{"compound": "(010)-oriented orthorhombic Ag-Cu compound Ag5Cu4 surface", "space_group": "Fmmm", "system": "6.1 Å film", "method": "optPBE-vdW", "remark": "doubtful: it includes the strain energy of another functional's geometry", "surface energy [J/m²]": 1.11}